Simulation summary

compound & symmetry & theory & result \\
\hline
HfPdPt & #107 & r2SCAN & nearest-neighbour bond length d(Hf–Pt) 2.78 angstrom; nearest-neighbour bond length d(Pd–Pt) 2.79 angstrom \\
La$_{2}$CoSi$_{3}$ & #69 & r2SCAN & nearest-neighbour bond length d(Co–Si) 2.28 angstrom; nearest-neighbour bond length d(La–Co) 3.18 angstrom; nearest-neighbour bond length d(La–Si) 3.20 angstrom \\
CaOs$_{4}$Si$_{2}$ & #65 & r2SCAN & Si–Si nearest-neighbor distance 2.43 angstrom; nearest-neighbour bond length d(Os–Si) 2.46 angstrom; nearest-neighbour bond length d(Ca–Si) 3.05 angstrom \\
HfZrMo4 & F-43m & r2SCAN & Mo–Mo nearest-neighbor distance 2.68 angstrom; nearest-neighbour bond length d(Hf–Mo) 3.14 angstrom; nearest-neighbour bond length d(Zr–Mo) 3.14 angstrom \\
YZrRhIr & #99 & r2SCAN & nearest-neighbour bond length d(Zr–Rh) 2.80 angstrom; nearest-neighbour bond length d(Zr–Ir) 2.81 angstrom; nearest-neighbour bond length d(Y–Ir) 3.02 angstrom \\
NdMgNi$_{4}$H$_{7}$ & #216 & r2SCAN & nearest-neighbour bond length d(Ni–H) 1.62 angstrom; nearest-neighbour bond length d(Mg–H) 1.99 angstrom; nearest-neighbour bond length d(Nd–H) 2.70 angstrom \\
HfNbNi$_{2}$Si$_{4}$ & #99 & r2SCAN & nearest-neighbour bond length d(Ni–Si) 2.27 angstrom; Si–Si nearest-neighbor distance 2.54 angstrom; nearest-neighbour bond length d(Nb–Si) 2.68 angstrom; nearest-neighbour bond length d(Hf–Si) 2.73 angstrom \\
Cr$_{3}$NiRh$_{12}$ & #123 & r2SCAN & nearest-neighbour bond length d(Ni–Rh) 2.65 angstrom; Rh–Rh nearest-neighbor distance 2.65 angstrom; nearest-neighbour bond length d(Cr–Rh) 2.66 angstrom \\
ScAu3Al2 & P63/mmc & r2SCAN & nearest-neighbour bond length d(Au–Al) 2.64 angstrom; nearest-neighbour bond length d(Sc–Au) 2.90 angstrom \\
Gd$_{3}$BiRu$_{4}$O$_{14}$ & #166 & r2SCAN & nearest-neighbour bond length d(Ru–O) 2.00 angstrom; nearest-neighbour bond length d(Gd–O) 2.21 angstrom; nearest-neighbour bond length d(Bi–O) 2.26 angstrom \\
Y$_{5}$Ga$_{2}$Si$_{2}$ & #64 & r2SCAN & Si–Si nearest-neighbor distance 2.50 angstrom; nearest-neighbour bond length d(Y–Ga) 2.99 angstrom; nearest-neighbour bond length d(Y–Si) 3.01 angstrom \\
La$_{6}$Cu$_{2}$C & #14 & r2SCAN & nearest-neighbour bond length d(La–C) 2.58 angstrom; nearest-neighbour bond length d(La–Cu) 2.96 angstrom \\
Sc$_{3}$Pt$_{2}$Zn & #164 & r2SCAN & nearest-neighbour bond length d(Sc–Pt) 2.76 angstrom; nearest-neighbour bond length d(Sc–Zn) 2.86 angstrom \\
FrTlS$_{4}$ & #1 & r²SCAN+rVV10 & S–S nearest-neighbor distance 2.05 angstrom; nearest-neighbour bond length d(Tl–S) 2.92 angstrom; nearest-neighbour bond length d(Fr–S) 3.51 angstrom \\
Sc$_{4}$SbAsTe$_{2}$ & #10 & r2SCAN & nearest-neighbour bond length d(Sc–As) 2.72 angstrom; nearest-neighbour bond length d(Sc–Sb) 2.86 angstrom; nearest-neighbour bond length d(Sc–Te) 2.94 angstrom \\
RbNi3(CO3)4 & R32 & r²SCAN+U & nearest-neighbour bond length d(C–O) 1.26 angstrom; nearest-neighbour bond length d(Ni–O) 1.98 angstrom; nearest-neighbour bond length d(Rb–O) 2.65 angstrom \\
V3Cu2 & I4/mmm & r2SCAN & Cu–Cu nearest-neighbor distance 2.49 angstrom; V–V nearest-neighbor distance 2.56 angstrom \\
SrAg$_{2}$F$_{11}$ & #140 & r2SCAN & nearest-neighbour bond length d(Ag–F) 1.91 angstrom; nearest-neighbour bond length d(Sr–F) 2.51 angstrom \\
Sc$_{2}$Pd$_{5}$Al & #55 & r2SCAN & nearest-neighbour bond length d(Pd–Al) 2.58 angstrom; nearest-neighbour bond length d(Sc–Pd) 2.74 angstrom \\
Na$_{2}$PtH$_{2}$ & #139 & r2SCAN & nearest-neighbour bond length d(Pt–H) 1.66 angstrom; nearest-neighbour bond length d(Na–H) 2.34 angstrom \\
Tl$_{2}$NiBr$_{5}$ & #107 & r²SCAN+U+rVV10 & nearest-neighbour bond length d(Ni–Br) 2.41 angstrom; nearest-neighbour bond length d(Tl–Br) 3.42 angstrom \\
La$_{2}$NiSb & #62 & r²SCAN+rVV10 & Ni–Ni nearest-neighbor distance 2.55 angstrom; nearest-neighbour bond length d(La–Ni) 2.70 angstrom; nearest-neighbour bond length d(Ni–Sb) 2.71 angstrom \\
Cs$_{2}$NiPu$_{3}$O$_{12}$ & #2 & r²SCAN+U & nearest-neighbour bond length d(Pu–O) 1.84 angstrom; nearest-neighbour bond length d(Ni–O) 2.02 angstrom; nearest-neighbour bond length d(Cs–O) 3.24 angstrom \\
TbAgPb & #186 & r2SCAN & nearest-neighbour bond length d(Ag–Pb) 2.86 angstrom; nearest-neighbour bond length d(Tb–Ag) 3.08 angstrom \\